1. (11$\bar{2}$0)-oriented trigonal MgCdSSe surface (space group P3m1), slab thickness = 8.3 Å: DFT (PBEsol) electron affinity 3.97 eV